Task: estimate the AK13 result for a neutral Ga monovacancy in GaIn2N3 (C2221) (24 atoms per supercell).
Answer: total spin moment ms of the cell 2.999 μ_B and maximum site-projected spin moment 0.626 μ_B

Q: What does r2SCAN meta-GGA give for Al on the Ta site in Ta2O5 (Pmmn) (Al doping level: 6.25%) (remark: doubtful: the moment doesn't fit the electron count, so bands are partly filled on this k-mesh)?
A: The total spin moment ms of the cell is 1.548 μ_B and the maximum site-projected spin moment is 0.888 μ_B.

Task: estimate the DFT (PBEsol) result for a neutral native O interstitial in MoSc2MgO6 (R3) (40 atoms per supercell).
Answer: total spin moment ms of the cell 6 μ_B and maximum site-projected spin moment 0.935 μ_B

Task: estimate the DFT (PBEsol) result for C on the Se site in cubic ZnSe (on 1 of 16 sublattice sites) (remark: doubtful: the moment doesn't fit the electron count, so bands are partly filled on this k-mesh).
Answer: total spin moment ms of the cell 0.590 μ_B and maximum site-projected spin moment 0.132 μ_B

Task: estimate the DFT (PBEsol) result for neutral P on the S site in PdNaPS4 (Fmmm) (28 atoms per supercell).
Answer: total spin moment ms of the cell 1 μ_B and maximum site-projected spin moment 0.223 μ_B

Task: estimate the TASK result for neutral Sn on the Mn site (site 1 of 2) in SnMn2MgO6 (R3) (40 atoms per supercell).
Answer: total spin moment ms of the cell 29 μ_B and maximum site-projected spin moment 4.432 μ_B

Q: What does TASK give for Bi on the Sr site in cubic perovskite SrSiO3 (on 1 of 8 sublattice sites) (remark: doubtful)?
A: The total spin moment ms of the cell is 0.474 μ_B and the maximum site-projected spin moment is 0.189 μ_B.

Q: What does r2SCAN meta-GGA give for a neutral Cd monovacancy in a sheet of CdCl2 (36 atoms per supercell)?
A: The total spin moment ms of the cell is 2 μ_B and the maximum site-projected spin moment is 0.209 μ_B.

Task: estimate the DFT (PBEsol) result for Ag on the Ca site (site 1 of 3) in breyite (CaSiO3) (on 1 of 6 sublattice sites).
Answer: total spin moment ms of the cell 1 μ_B and maximum site-projected spin moment 0.483 μ_B

Task: estimate the HSE06 hybrid DFT result for Pb on the Cu site in chalcopyrite CuBS2 (Pb doping level: 10%) (remark: doubtful).
Answer: total spin moment ms of the cell 0.250 μ_B and maximum site-projected spin moment 0.018 μ_B

Task: estimate the OFR2 result for a neutral native Sc interstitial in HfSc2MgO6 (R3) (40 atoms per supercell).
Answer: total spin moment ms of the cell 0.998 μ_B and maximum site-projected spin moment 0.103 μ_B

Task: estimate the TASK result for Cu on the Mg site (site 2 of 2) in ordered Mg0.375Zn0.625O (Fmm2) (on 1 of 6 sublattice sites).
Answer: total spin moment ms of the cell 0.998 μ_B and maximum site-projected spin moment 0.650 μ_B

Task: estimate the DFT (PBEsol) result for a neutral O vacancy (site 4 of 5) in YAgW2O8 (C2/m) (24-atom cell).
Answer: total spin moment ms of the cell 2 μ_B and maximum site-projected spin moment 0.507 μ_B

Task: estimate the HSE06 hybrid DFT result for Fe on the Cu site (6-fold site) in Cu3Co3S8 (R-3m) (on 1 of 6 sublattice sites).
Answer: total spin moment ms of the cell 2.16 μ_B and maximum site-projected spin moment 2.235 μ_B

Task: estimate the WC result for a neutral Mo monovacancy in Mo2AlTlO8 (P-3m1) (36 atoms per supercell).
Answer: total spin moment ms of the cell 6 μ_B and maximum site-projected spin moment 1.177 μ_B

Q: What does HSE06 hybrid DFT give for Mn on the Cr site in CrN (I4/mmm) (on 1 of 16 sublattice sites)?
A: The total spin moment ms of the cell is 1 μ_B and the maximum site-projected spin moment is 3.682 μ_B.